Simulation summary

*AlClI$_2$ → *AlClI + *I on Al$_3$Ti(110) (Al-terminated) / harmonic transition-state theory on RPBE//rev-vdW-DF2 / log₁₀ of the forward rate constant k$_f$ (s⁻¹) at 200 °C 11.9 / log₁₀ of the forward rate constant k$_f$ (s⁻¹) at 300 °C 12.0 / log₁₀ of the forward rate constant k$_f$ (s⁻¹) at 400 °C 12.1 / common logarithm of the rate constant of the back reaction in s⁻¹ per site, at 300 °C and unit coverages 11.0 / reactive sticking coefficient at 300 °C (log10) 0.0
4H-SiC (P63mc) with B on 1.56% of the C sites (7.6×10²⁰ cm⁻³), periodic array of neutral dopants, site beside 4 Si (quasi-cubic), at the undoped r2SCAN lattice, site symmetry 3m, no spin-orbit coupling / HSE06 on r2SCAN geometries (remark: not checked against measurements; another form is close in energy, and other methods may prefer it; its carriers are neither clearly free nor bound) / shift upon doping of the lowest component of the split minority-spin CBM 0.019 eV / spectral weight of the lowest level of the split conduction band edge (minority spin) 65 % / energy shift on doping of the second-lowest component of the split conduction band minimum in the minority-spin channel 0.092 eV / spectral weight of the second-lowest minority-spin level derived from the conduction-band edge 30 %
glassy Ga$_2$O$_3$, O atom (bonded to 3 Ga; 2.98 Å from the defect) at interstitial H (charge -1; as a hydroxyl; nearest metals Ga at 2.3 Å, Ga at 2.5 Å, Ga at 2.6 Å, Ga at 2.9 Å and Ga at 3.2 Å) / DFT (r2SCAN) (remark: such values missed their lab check; a learned potential made the glass; metals trap two of the electrons, and in HSE06 such forms are almost never as stable as charge +1; includes a lasting rearrangement of the glass) / ¹⁷O quadrupole coupling constant (C_Q) 6.47 MHz / quadrupolar asymmetry 0.50
a-In–Ga–Zn–O with cation ratio In:Ga:Zn = 1:4:1, Ga atom (neighbours O at 1.87, 1.95, 1.97, 1.97, 2.11 and 2.29 Å; nearest metal Ga at 2.89 Å; 4.45 Å from the defect) at an O vacancy (charge +1; the missing O was bonded to 1 In and 1 Ga; nearest metals Ga at 1.9 Å, In at 1.9 Å, Ga at 2.7 Å, Zn at 3.0 Å and Ga at 3.6 Å) / DFT (r2SCAN) (remark: a learned potential made the glass; this form is never the stable one in HSE06) / s contribution to the local spin moment in the PAW sphere 0.002 electrons / spin-up minus spin-down p occupancy of the atom's PAW sphere 0.002 electrons / local d spin magnetization in the PAW sphere 0.001 electrons
aqueous conversion of [Cr(HPO4)(H2O)5]⁺ (octahedral, quartet, ligand bound by 1 phosphoryl O, protonated at phosphoryl O) to [Cr(H2PO4)(OH)(H2O)4]⁺ (octahedral, quartet, ligand bound by 1 phosphoryl O, protonated at phosphoryl O ×2), balanced by liquid water; ligand, in any protonation state: phosphate / ωB97M-V/SMD//B3LYP-D4 with 12 explicit outer waters and a learned potential's vibrations (remark: not checked against measurements; unsure by about 10 kJ/mol) / ΔG° at 25 °C 38.0 kJ/mol
reaction TiCl4(g) + SiCl4(g) + 4 H2(g) → TiSi(s) + 8 HCl(g) / optB88-vdW//rev-vdW-DF2 (remark: this method missed its lab check, putting depositions too far uphill) / ΔE$_{elec}$ of reaction 6.73 eV / Δ$_r$G at 200 °C, p$_i$ = 1 bar for every gas 5.27 eV / Δ$_r$G at 300 °C, p$_i$ = 1 bar for every gas 4.96 eV / Δ$_r$G at 400 °C, p$_i$ = 1 bar for every gas 4.66 eV
dried amorphous SiO2, with strained, exposed Si and 1.4 free OH per nm², C atom (bonded to 2 H, N and C) of intact adsorbed BuNH2, coverage 0.69 per nm² / PBEsol ΔSCF on r2SCAN+rVV10 geometries (remark: its lab check passed, but had no case like this; one small patch, and a learned potential made the glass; the surface is metastable, as it has a lower form) / C 1s BE (vs. E$_{vac}$ of the adsorbate-free surface, one-point calibration to experiment) 292.48 eV
the reaction SiHOC(CH3)(CHC(CH3)(O))* → SiOC(CH3)(CHC(CH3)(O))* + H* on Cu(111) / harmonic transition-state theory on r2SCAN+rVV10//rev-vdW-DF2 (remark: the same calculation in rev-vdW-DF2 missed its lab check on barriers) / log₁₀ of the forward rate constant k$_f$ (s⁻¹) at 200 °C 8.0 / log₁₀ of the forward rate constant k$_f$ (s⁻¹) at 300 °C 9.0 / log₁₀ of the forward rate constant k$_f$ (s⁻¹) at 400 °C 9.6 / common logarithm of the rate constant of the back reaction in s⁻¹ per site, at 300 °C and unit coverages 9.9
gas-phase reaction SiHBr3 → SiBr2 + HBr / rev-vdW-DF2//PBE0-D3(BJ) (remark: not checked against measurements) / Δ$_r$H(298 K) 192.8 kJ/mol
glassy InGaZnO$_4$, O atom (bonded to 2 Ga and 1 Zn; 2.46 Å from the defect) at interstitial H (charge -1; as H on metal; nearest metals Zn at 1.6 Å, Ga at 1.9 Å, Zn at 2.7 Å, Zn at 3.0 Å and Zn at 3.6 Å) / HSE06 on r2SCAN geometries (remark: such values missed their lab check; a learned potential made the glass; usually not the lowest form at this charge) / ¹⁷O quadrupole coupling constant (C_Q) 3.48 MHz
Mo(110), with half a layer of O in threefold hollows (2×1), etch step HF(g) → F (on 2 Mo) + H (on 1 O) (HF splitting its H-F bond, starting over Mo and O), 1.12 nm² cell / RPBE//r2SCAN+rVV10 (remark: not checked against measurements) / activation energy from the adsorbed state 0.07 eV / relative energy of the transition state, with the separated reactants as zero 0.06 eV / E$_b$,rev 0.38 eV
a-In–Ga–Zn–O with cation ratio In:Ga:Zn = 1:2:1, O atom (neighbours Zn at 1.98 Å (which has 5 O), Ga at 2.01 Å (5 O), In at 2.18 Å (5 O), In at 2.25 Å (5 O); 2.79 Å from the defect) at an O vacancy (charge +2; the missing O was bonded to 3 In; nearest metals In at 2.3 Å, In at 2.5 Å, In at 2.7 Å, Ga at 3.3 Å and Ga at 3.9 Å) / DFT (r2SCAN) (remark: such values missed their lab check; a learned potential made the glass) / ¹⁷O quadrupole coupling constant (C_Q) -1.73 MHz / quadrupolar asymmetry 0.81
an O vacancy near the interface of amorphous HfO2 on amorphous InGa3Zn2O8, 0.2 Å into the amorphous HfO2 from interface 1, at a site bonded to 2 Hf + 1 In, Fermi level at the VBM of amorphous InGa3Zn2O8, against O2 molecules / DFT (r2SCAN) (remark: one site in one model; not checked against measurements) / defect formation energy E$_f$ for q = 0 4.35 eV
(001)Si/SiO$_2$ structure at 1.5% equibiaxial compressive strain, model's 3 Si atoms bonded to three Si and one H in the Si in a stack / PBEsol on HSE06 geometries (remark: atoms' shifts narrowly missed their lab check; one small model of the interface; the frozen core made Si's shifts 12% too large in test molecules) / mean Si 2p chemical shift (initial state) from the average binding energy in the bulk-like Si region -0.27 eV / lowest initial-state contribution to the Si 2p chemical shift from the mean peak position inside the silicon -0.42 eV / maximum initial-state Si 2p CLS with respect to the Si-interior average -0.10 eV
GaAs (gallium(III) arsenide) [F-43m, no. 216], ordered alloy with C substituting for 1 of 8 Ga atoms, charge-neutral Ga$_7$CAs$_8$ cell with F-43m symmetry, sheared on the (111) plane in the [11-2] direction, remaining stresses relaxed to zero / DFT-PBEsol / true shear stress τ at γ = 21% 3.86 GPa / true shear stress τ at γ = 24.5% 3.87 GPa / true shear stress τ at γ = 28% 3.76 GPa
cubic strontium titanium oxide, point defect F$_\text{i}$ / hybrid DFT (HSE06) (remark: a lower state may be missing; the host's gap is unsure; this method missed its lab check) / ε(−/+) − E$_v$ 2.13 eV / E$_c$ − ε(−/+) 1.20 eV
W (110) surface, no adsorbates, etch step XeF2(g) → F (on 1 W) + XeF (on 3 W) (XeF2 breaking its Xe-F bond), surface area of 1.13 nm² per cell / r2SCAN+rVV10 / ΔE$_{ZPE}$ for the reaction, from isolated reactants to product 0.00 eV
the gas-phase dissociative ionization e⁻ + AlH2(hmds) → AlH(hmds)⁺ (rearranged) + H + 2 e⁻, hmds: bis(trimethylsilyl)amido / ωB97M-V//ωB97X-D3(BJ) (remark: not checked against measurements) / thermodynamic energy threshold E$_{thr}$ at 0 K 9.15 eV
a free-standing (210) film of 16 cation layers cut from rock salt (Fm-3m) MgO, 2×1 cell, with 2 H2O taken up on each face per 39 Å² cell / r2SCAN+rVV10 (remark: not checked against measurements) / ⟨d$_{bond}$⟩ in cation layer 7 from the surface (both faces averaged) 2.093 Å / ⟨d$_{bond}$⟩ in cation layer 8 from the surface (both faces averaged) 2.094 Å
Pca2_1 Hf$_{0.5}$Zr$_{0.5}$O$_2$ (001) slab in vacuum (6 cation layers), polar axis c, Hf and Zr in alternate planes, 1×2 cell, with 2 × (OH⁻ added on the positive face and H⁺ added on the negative face), doped with 2 Y for Hf and 1 O vacancy per 53 Å² cell, dopants in the middle layers / r2SCAN+rVV10 (remark: not checked against measurements; the doped film is only metastable; includes a lasting rearrangement of the host) / dopant solution energy (bixbyite Y$_2$O$_3$ consumed, monoclinic HfO$_2$ formed) 0.031 eV per Y
YPb$_3$ [Pm-3m, no. 221], relaxed using the r2SCAN functional / PBEsol + Boltzmann transport with a constant mean free path (remark: the same calculation in r2SCAN missed its lab check) / low-field ordinary Hall constant at 295 K (positive if hole-like) 2.65 ×10⁻¹⁰ m³/C
NbSi$_2$ (niobium disilicide) [P6$_2$22, no. 180], Nb_Si-V_Si pair / DFT (r2SCAN) (remark: this method missed its lab check on diffusion in compounds) / migration energy along the c axis 1.69 eV / c-axis diffusion activation energy Q, E$_f$ + E$_m$, stoichiometric composition at 300 °C 6.09 eV
SiF$_3$N(CH$_3$)$_2$ surface species on a NiSi$_2$(111) slab with silicon termination / detailed balance with unit sticking on rev-vdW-DF2 (remark: this method missed its lab check on binding energies) / log₁₀ of the desorption rate coefficient in s⁻¹ at 200 °C 12.3 / log₁₀ of the desorption rate coefficient in s⁻¹ at 300 °C 13.0 / log₁₀ of the desorption rate coefficient in s⁻¹ at 400 °C 13.5
the reaction CH3OH* → CH2OH* + H* on Ru(10-15) precovered with 1.8 PhEt per nm², 1.69 nm² cell, PhEt: ethylbenzene / RPBE//rev-vdW-DF2 (remark: any barrier to entering the layer is left out) / E$_{TS}$ relative to the gas-phase reactant 0.83 eV